Calculated properties

Formula  Space group  System  Method  Remark  Result
Mo3TiSe2Te6  P3m1, trigonal  (0001) in-plane biaxial strain of -1.5%, no out-of-plane cell relaxation  r²SCAN+rVV10  -  near-Fermi-level density of states (DOS, window half-width ≈ 0.4 eV) 0.275 states/eV per atom; strain-induced change in total energy 6.325 meV/atom; average in-plane stress (σxx + σyy)/2 (tensile > 0) -2.567 GPa
Ga10CoLa2  I4/mmm, tetragonal  -  SOGGA  -  near-Fermi-level density of states (DOS, window half-width ≈ 0.4 eV) 0.309 states/eV per atom
Ni2Se3S  C2/m  +0.75% biaxial strain in the (010) plane  rev-vdW-DF2  -  near-Fermi-level density of states (DOS, window half-width ≈ 0.4 eV) 0.504 states/eV per atom; strain-induced change in total energy 0.682 meV/atom; average in-plane stress (σxx + σyy)/2 (tensile > 0) 0.952 GPa
CoHfSi  Pnma, orthorhombic  (010) plane strained biaxially by +1%  PBEsol  -  near-Fermi-level density of states (DOS, window half-width ≈ 0.4 eV) 0.685 states/eV per atom; strain-induced change in total energy 2.664 meV/atom; average in-plane stress (σxx + σyy)/2 (tensile > 0) 3.072 GPa
Ga2InZn3Ru8Ti2  I4/mmm, tetragonal  -  r²SCAN+rVV10  -  near-Fermi-level density of states (DOS, window half-width ≈ 0.4 eV) 0.969 states/eV per atom
NbAlHfN3  P3m1, trigonal  -  WC  -  near-Fermi-level density of states (DOS, window half-width ≈ 0.4 eV) 0.210 states/eV per atom
PtTi2SiGe  I4/m, tetragonal  -  optB88-vdW  -  near-Fermi-level density of states (DOS, window half-width ≈ 0.4 eV) 0.686 states/eV per atom
Au2SnH8  P-1, triclinic  -  r²SCAN+rVV10  doubtful: the average over energy may be far from the value at the Fermi level itself, and can even change the other way  near-Fermi-level density of states (DOS, window half-width ≈ 0.4 eV) 0.036 states/eV per atom
Al6Ba5  P-6m2, hexagonal  -  SCAN+rVV10  -  near-Fermi-level density of states (DOS, window half-width ≈ 0.4 eV) 0.607 states/eV per atom
In8AuAg3  P422, tetragonal  -  HSE06  -  near-Fermi-level density of states (DOS, window half-width ≈ 0.4 eV) 0.316 states/eV per atom
NbCrN2  Cm, monoclinic  -  TM  -  near-Fermi-level density of states (DOS, window half-width ≈ 0.4 eV) 0.182 states/eV per atom; maximum local spin moment 2.437 μ_B
Ni4PdCoPt2Si4  Amm2, orthorhombic  (001) plane strained biaxially by +1%  optB86b-vdW  -  near-Fermi-level density of states (DOS, window half-width ≈ 0.4 eV) 0.383 states/eV per atom
ordered Ta0.25Nb0.75S2  Imm2, orthorhombic  at p = 4.5 GPa  SCAN+rVV10  -  near-Fermi-level density of states (DOS, window half-width ≈ 0.4 eV) 0.644 states/eV per atom
CoSb3Se3S5  Cm  -  HSE06  -  near-Fermi-level density of states (DOS, window half-width ≈ 0.4 eV) 0.265 states/eV per atom
Hg3Cd4S2Se5  R3m, rhombohedral  -  r²SCAN  -  near-Fermi-level density of states (DOS, window half-width ≈ 0.4 eV) 0.338 states/eV per atom
IrPd2CoGe8  C2, monoclinic  -  MS-PBEl  -  near-Fermi-level density of states (DOS, window half-width ≈ 0.4 eV) 0.308 states/eV per atom
CoPdZrSi2  F222  -  OFR2  -  near-Fermi-level density of states (DOS, window half-width ≈ 0.4 eV) 0.620 states/eV per atom
Fe2Sr3O4F2  I4/mmm, tetragonal  -  r²SCAN  -  near-Fermi-level density of states (DOS, window half-width ≈ 0.4 eV) 0.273 states/eV per atom; spin polarisation near the Fermi level -71.56 %; isotropic shear modulus μ (Hill approximation) 40.51 GPa; aggregate Young's modulus Y (VRH) 107.0 GPa; C11 184.2 GPa; C12 84.03 GPa
U4Te3O4  I4/mmm, tetragonal  uniaxial ε_[001] = +4.5%, ε⊥ = 0  HSE06  doubtful  near-Fermi-level density of states (DOS, window half-width ≈ 0.4 eV) 0.465 states/eV per atom; spin polarisation near the Fermi level 98.85 %
YLu2Sc3Pd6  Immm  +0.5% uniaxial strain along [001]  r²SCAN  -  near-Fermi-level density of states (DOS, window half-width ≈ 0.4 eV) 0.600 states/eV per atom; strain-induced change in total energy 0.158 meV/atom; uniaxial stress (tension positive) 0.501 GPa
Nb2Ta2GeP7  P1, triclinic  -  TASK  -  near-Fermi-level density of states (DOS, window half-width ≈ 0.4 eV) 0.288 states/eV per atom
ordered NbReS2.5Te1.5  P3m1, trigonal  (0001) plane strained biaxially by +2%  r²SCAN+rVV10  -  near-Fermi-level density of states (DOS, window half-width ≈ 0.4 eV) 0.723 states/eV per atom
ordered Zr0.5Ti3.5AuAg  I4mm, tetragonal  (001) plane strained biaxially by +1.5%  LAK  -  near-Fermi-level density of states (DOS, window half-width ≈ 0.4 eV) 0.599 states/eV per atom
Fe3U2Si  P6_3/mmc, hexagonal  -  PBEsol+SOC  -  near-Fermi-level density of states (DOS, window half-width ≈ 0.4 eV) 1.563 states/eV per atom